Computed values

Calculations on a sheet of TiSSe (on the lattice of HfSSe) with LDA yield a calculated band gap of 0.17 eV.

With LAK, we obtain for LaYSc2O6 (P4/mmm) a calculated band gap of 3.08 eV.

In the lab, AlSb (zincblende, F-43m) shows a band gap of 1.6 eV (0 K). With GW (G0W0@PBEsol), we obtain for wurtzite aluminum antimonide a calculated band gap of 1.63 eV.

Calculations on cubic cesium lead bromide (Pm-3m) with GW (G0W0@PBE) yield a calculated band gap of 2.47 eV.

With r²SCAN, we obtain for TaNbP2 (P-6) a calculated band gap of 0.00 eV.

Calculations on GaAlN2 (Cm) with PBE0@PBE yield a calculated band gap of 4.98 eV.

Calculations on Al5NP4 (Imm2) (uniaxially strained by +0.8% along [010]) with PBE+D3 yield a calculated band gap of 0.54 eV.

With HSE06@PBE, we obtain for Al2BN3 (P63mc) (at 8 GPa) a calculated band gap of 5.79 eV.

Calculations on Ca2TiZrO6 (P4/mmm) (at 8 GPa) with GGA-PBEsol yield a calculated band gap of 2.46 eV.

With revPBE, we obtain for InGa3N3As (P3m1) a calculated band gap of 0.00 eV.

Measurements on unstrained InP (F-43m) find a band gap of 1.35 eV (300 K). Calculations on zinc-blende indium phosphide (biaxially strained by +2.4% in the (001) plane) with GGA-PBE yield a calculated band gap of 0.40 eV.

With PBE+D4, we obtain for In2Ga2P3Sb (Amm2) (uniaxially strained by -1.6% along [100]) a calculated band gap of 0.00 eV.

As measured, Gd2O3 (Ia-3) has a band gap of 5.3 eV (approximate). Calculations on hexagonal Gd2O3 (P-3m1) with GGA-PBEsol yield a calculated band gap of 3.00 eV.

Calculations on Ni4Ti3Al (Im-3m) with LAK yield a calculated band gap of 0.00 eV.

Calculations on SnSi3Ge4 (Amm2) (biaxially strained by +2.4% in the (010) plane) with HSE yield a calculated band gap of 0.31 eV.

With rSCAN, we obtain for rock-salt ZrC (Fm-3m) (+2.4% biaxial strain in the (110) plane, other dimensions held) a calculated band gap of 0.00 eV.